[DFT-r2SCAN] Y2Co2NiSi [Cmcm]: density = 6.78 g/cc, energy above the lowest-energy combination of other phases = 85 meV per atom, cohesive energy per atom = 4.90 eV per atom, density of states at the Fermi energy = 0.50 per eV per atom
[r²SCAN+rVV10] ZnBe₄PoTe₄ [R3m, rhombohedral]: density = 5.67 g/cc, energy above the lowest-energy combination of other phases = 41 meV per atom, cohesive energy per atom = 3.35 eV per atom
[r²SCAN+U] PtTi5O12 [P-421m]: density = 5.48 g/cc, energy above the lowest-energy combination of other phases = 14 meV per atom
[DFT-r2SCAN] Y₂Mg₃N₄ [P6₃/mmc, hexagonal]: density = 4.20 g/cc, energy above the lowest-energy combination of other phases = 39 meV per atom, cohesive energy per atom = 4.96 eV per atom
[r²SCAN+U] MnTa₁₂Mo₁₁O₄₈ [Fmmm, orthorhombic]: density = 7.83 g/cc, energy above the lowest-energy combination of other phases = 37 meV per atom
[DFT-r2SCAN] CeRhPd₆ [P4/mmm, tetragonal]: density = 11.39 g/cc, energy above the lowest-energy combination of other phases = 81 meV per atom, cohesive energy per atom = 4.64 eV per atom, density of states at the Fermi energy = 0.97 per eV per atom
[r²SCAN+rVV10] Y₂Th₄SnSe₁₂ [C2/m, monoclinic]: density = 5.94 g/cc, cohesive energy per atom = 5.48 eV per atom
[DFT-r2SCAN] Ti₉Ta₃Sn₃C₈As₃ [Pm, monoclinic]: density = 7.49 g/cc, energy above the lowest-energy combination of other phases = 73 meV per atom, cohesive energy per atom = 6.39 eV per atom, density of states at the Fermi energy = 0.45 per eV per atom
[DFT-r2SCAN] La₁₆ThScZn₁₈Si₁₈ [P6̄, hexagonal]: density = 5.78 g/cc, energy above the lowest-energy combination of other phases = 18 meV per atom, cohesive energy per atom = 4.10 eV per atom, density of states at the Fermi energy = 0.54 per eV per atom
[DFT-r2SCAN] Sc₁₅Co₁₆Ni₁₇ [F4̄3m, cubic]: density = 6.73 g/cc, energy above the lowest-energy combination of other phases = 27 meV per atom, cohesive energy per atom = 4.83 eV per atom, density of states at the Fermi energy = 0.68 per eV per atom
[r²SCAN+rVV10] K₂ReO₃ [Immm, orthorhombic]: density = 4.97 g/cc, energy above the lowest-energy combination of other phases = 128 meV per atom, cohesive energy per atom = 4.76 eV per atom
[r²SCAN+rVV10] Sc₂W₇ [I4/mmm, tetragonal]: density = 14.62 g/cc, cohesive energy per atom = 7.39 eV per atom, density of states at the Fermi energy = 0.38 per eV per atom
[r²SCANh] KBa14Bi6In6IO42 [R-3]: density = 7.34 g/cc
[DFT-r2SCAN] Ba₂ZnAlF₉ [Pnma, orthorhombic]: density = 4.95 g/cc, energy above the lowest-energy combination of other phases = 5 meV per atom, cohesive energy per atom = 5.08 eV per atom
[DFT-r2SCAN] TiCu₂Al₂Si₃P₈ [P4̄, tetragonal]: density = 3.08 g/cc, cohesive energy per atom = 4.23 eV per atom
[r²SCAN+rVV10] ordered In₀.₅Ga₀.₅As [Pna2₁, orthorhombic]: density = 5.52 g/cc, energy above the lowest-energy combination of other phases = 16 meV per atom, cohesive energy per atom = 3.33 eV per atom